Simulation summary

formula & case & theory & remark & result \\
\hline
β-Si$_3$N$_4$ & substitutional C impurity at the N site adjacent to a substitutional Al impurity at the Si site, charge +1, spin 1/2, on the N site with 3 Si at a mean 1.73 Å, about C1 symmetry & PBEsol on HSE06 geometries & - & net spin on all the Al atoms 0.06 electrons; net spin on all the C atoms 0.49 electrons; net spin on all the N atoms 0.38 electrons; net spin on all the Si atoms 0.06 electrons \\
SiMe3Cl adsorbed on Ge(100)-(2×1), with one Cl on each dimer atom & coverage 0.78 per nm², intact & r²SCAN+rVV10 & - & deformation energy of the surface 0.00 eV; deformation energy of the adsorbate 0.00 eV; interaction energy of the deformed adsorbate and surface -0.30 eV; nonlocal dispersion term of the adsorption energy -0.21 eV \\
Si-rich hydrogenated amorphous silicon nitride (a-SiN:H, 13 at.% H, Si$_{52}$N$_{56}$H$_{16}$ supercell) & reaction Si-Si + HF → Si-F + H-Si of one molecule with one Si-Si bond, at one 2.33 Å bond picked as typical, with the attacked Si bonded to 3 N and 1 Si, and the leaving Si to 2 N and 2 Si at angles of 102°, 111° and 134° to the bond & PBE0-D3(BJ) on r²SCAN+rVV10 geometries & the glass is a bond-switching model & computed gap of the cell at Γ (before the molecule comes) 3.99 eV; computed gap of the cell at Γ (with the molecule beside it, before it reacts) 3.99 eV; computed gap of the cell at Γ (at the transition state) 4.19 eV; computed gap of the cell at Γ (in the product) 4.09 eV \\
ZrO$_2$($\bar{1}$11) (monoclinic, hydroxylated, bridging OH at 4.5 nm⁻²) & O atom (bonded to C, and to Zr of the surface; accepting an H bond from O) of intact adsorbed hexafluoroacetylacetone (enol), coverage 0.75 per nm² & r²SCAN ΔSCF on r²SCAN+rVV10 geometries & not checked against measurements; at best metastable, as a reacted form is lower; a bond of the surface opens & core-level O 1s binding-energy shift (relative to O bonded to C in gaseous Hhfac) -2.63 eV; initial-state part of the O 1s shift (relative to O bonded to C in gaseous Hhfac) -1.46 eV; final-state (screening) part of the O 1s shift (relative to O bonded to C in gaseous Hhfac) -1.17 eV \\
α-cristobalite SiO$_2$(101) surface with 4.9 NH$_2$/nm² & reaction N-H* + SiCl4 → N-SiCl3* + HCl (first ligand exchange), 1.63 nm² cell & transition-state theory on HSE06-D3(BJ)//r²SCAN+rVV10 with a CCSD(T) cluster correction & r2SCAN+rVV10 missed its lab check on barriers; the surface is metastable, as it has a lower form & log10 of the rate of crossing the barrier in s⁻¹ (from the gas at 1 Torr, per free site, 100 °C) 1.6; log10 of the rate of crossing the barrier in s⁻¹ (from the gas at 1 Torr, per free site, 200 °C) 1.4; log10 of the rate of crossing the barrier in s⁻¹ (from the gas at 1 Torr, per free site, 300 °C) 1.3; log10 of the rate of crossing the barrier in s⁻¹ (from the gas at 1 Torr, per free site, 400 °C) 1.2; log10 of the rate constant of crossing the barrier in s⁻¹ (from the adsorbed state, 100 °C) 9.4; log10 of the rate constant of crossing the barrier in s⁻¹ (from the adsorbed state, 200 °C) 10.1 \\
bare cubic TaN(100), distorted & C atom (in C3H5O2; bonded to 3 H and C) of reacted EtCOOH (split into C3H5O2 (on Ta) and H (on Ta)), coverage 0.65 per nm² & r²SCAN ΔSCF on r²SCAN+rVV10 geometries & not checked against measurements; the thin slab distorts; the surface is metastable, as it has a lower form; the slab is probably too thin, so it may be 0.4 eV off; other products may be lower; the hole is probably overscreened in this small cell; a charge-transfer final state, so the main line may lie higher & core-level C 1s binding-energy shift (relative to C bonded to 3 H and C in gaseous EtCOOH, after adding the adsorbate-free surface's work function) -1.29 eV; final-state (screening) part of the C 1s shift (relative to C bonded to 3 H and C in gaseous EtCOOH, after adding the adsorbate-free surface's work function) -1.26 eV \\
organosilicate glass (SiCOH) with one methyl group to each Si (modelled as Si22C22O33H66) & reaction Si-CH3 + NH3 → Si-NH2 + CH4 of one molecule with one Si-CH3 bond, at one 1.84 Å bond picked as typical, with the attacked Si bonded to 3 O and 1 C, and the leaving C to 3 H and 1 Si at angles of 109°, 111° and 113° to the bond, at the transition state & r²SCAN+rVV10 & the glass is a bond-switching model & Bader charge of the attacked Si 3.16 e; Bader charge of the leaving C -0.47 e; Bader charge of the molecule's N -1.49 e; Bader charge of the transferred H 0.49 e \\
an isolated pair of neutral Al and W atoms & lowest electronic state found, head-on collision, by centre-of-mass energy & scalar-relativistic CCSD(T) & not checked against measurements & distance of closest approach (at 300 eV) 0.784 Å \\